We ran rev-vdW-DF2 on SiH3Cl* → SiH3* + Cl* on F-precovered, Si-terminated NbSi2(10-12) (16.3 F/nm²) (1.53 nm² of surface per periodic cell) (remark: this method missed its lab check on clean surfaces' barriers; the layer has a lower arrangement that the search missed; the barrier may be too high, as the path starts above the reactants' lowest state; the saddle has no imaginary mode on a rigid slab; the surface itself rearranges; the layer rearranges into a higher form than its reference, and a lower one may exist; may include a further rebuilding of the surface) and found that its ETS relative to the gas-phase reactant is 3.14 eV.
When the reaction Rh(EtCp)(cod)* → Rh(cod)* + (EtCp)* on Rh(211) precovered with 1.1 (EtCp) per nm² (1.78 nm² cell, cod: 1,5-cyclooctadiene) is calculated with RPBE//rev-vdW-DF2, the ETS relative to the gas-phase reactant is 1.50 eV.
We ran rev-vdW-DF2 on the reaction CH3CH(CH3)OH* → CH3C(CH3)OH* + H* on Mo(110) precovered with 1.7 PhEt per nm² (1.75 nm² cell, PhEt: ethylbenzene) (remark: this method missed its lab check on clean surfaces' barriers; the search may have missed a lower arrangement of the layer; any barrier to entering the layer is left out) and found that its ETS relative to the gas-phase reactant is 0.16 eV.
When the reaction Ru(C2H5)Cp(CO)2* → Ru(CH3CH)Cp(CO)2* + H* on Ru(0001) precovered with 5.0 C2H5 per nm² (1.59 nm² cell) is calculated with rev-vdW-DF2 (remark: this method missed its lab check on clean surfaces' barriers; the layer rearranges into a higher form than its reference, and a lower one may exist; the search may have missed a lower arrangement of the layer; any barrier to entering the layer is left out), the ETS relative to the gas-phase reactant is -0.54 eV.
We ran RPBE//rev-vdW-DF2 on the reaction CH3CH2OH* → CH2CH2OH* + H* on Ir(111) precovered with 2.5 Me-amd per nm² (1.61 nm² cell, Me-amd: N,N'-dimethylacetamidinate) (remark: any barrier to entering the layer is left out) and found that its ETS relative to the gas-phase reactant is 1.54 eV.
When the reaction RuCl2(CO)3* → RuCl2(CO)2* + CO* on Ru/Si-terminated CsCl-type RuSi(110) precovered with 14.4 Si per nm² (0.97 nm² cell) is calculated with rev-vdW-DF2 (remark: this method missed its lab check on clean surfaces' barriers; the barrier may be too high, as the path starts above the reactants' lowest state; only an estimate, as no saddle converged), the ETS relative to the gas-phase reactant is -1.39 eV and the transition-state destabilisation relative to the clean surface, both energies referenced to the gas (positive = less stable) is 1.26 eV.
When the reaction C6H6* → cyclo[CCHCHCHCHCH]* + H* on Si-terminated tetragonal WSi2(112) precovered with 14.5 Si per nm² (1.24 nm² of surface per periodic cell) is calculated with RPBE//rev-vdW-DF2 (remark: the search may have missed a lower arrangement of the layer), the ETS relative to the gas-phase reactant is 0.95 eV and the transition-state destabilisation relative to the clean surface, both energies referenced to the gas (positive = less stable) is -0.11 eV.
We ran optB88-vdW//rev-vdW-DF2 on the elementary step SiH3CH3* → SiH2CH3* + H* on the Si termination of tetragonal MoSi2(112) at 5.6 nm⁻² I precoverage (1.24 nm² of surface per periodic cell) (remark: the same calculation in rev-vdW-DF2 missed its lab check on clean surfaces' barriers; the barrier may be far too high, as the path may not begin at the reactant's lowest pose; the surface itself rearranges; the layer rearranges into a higher form than its reference, and a lower one may exist; the search may have missed a lower arrangement of the layer) and found that its ETS relative to the gas-phase reactant is 0.78 eV.
We ran RPBE//rev-vdW-DF2 on the reaction SiH2I2* → SiH2I* + I* on Si-terminated CoSi2(111) precovered with 6.3 I per nm² (1.12 nm² cell) (remark: the layer has a lower arrangement that the search missed; a lower path may have been missed) and found that its ETS relative to the gas-phase reactant is 2.33 eV.
When SiH2Cl2* → SiHCl2* + H* on F-precovered, Si-terminated Mo3Si(110) (14.8 F/nm²) (1.35 nm² of surface per periodic cell) is calculated with rev-vdW-DF2 (remark: this method missed its lab check on clean surfaces' barriers; the layer has a lower arrangement that the search missed; the surface itself rearranges; counts from the reactant's rearranged layer; may include a further rebuilding of the surface), the ETS relative to the gas-phase reactant is 1.15 eV.
When the reaction Co(tmeda)Cl2* → Co(tmeda)Cl* + Cl* on Co/Si-terminated CoSi(100) precovered with 14.1 Si per nm² (1.56 nm² cell, tmeda: tetramethylethylenediamine) is calculated with r2SCAN+rVV10//rev-vdW-DF2 (remark: the same calculation in rev-vdW-DF2 missed its lab check on clean surfaces' barriers; the surface itself rearranges; the energy of spin polarization is rev-vdW-DF2's; the slab's lower magnetic state isn't used), the ETS relative to the gas-phase reactant is -1.38 eV.
When AlH(CH3)2* dissociation to AlH(CH3)* and CH3* on the Al-terminated Al3Ti(110) surface at a precoverage of 10.0 Cl nm⁻² (1.4 nm² of surface per periodic cell) is calculated with optB88-vdW//rev-vdW-DF2 (remark: the same calculation in rev-vdW-DF2 missed its lab check on clean surfaces' barriers; the layer has a lower arrangement that the search missed; the surface itself rearranges; may include a further rebuilding of the surface; any barrier to entering the layer is left out; only an estimate, as no saddle converged), the ETS relative to the gas-phase reactant is -0.51 eV.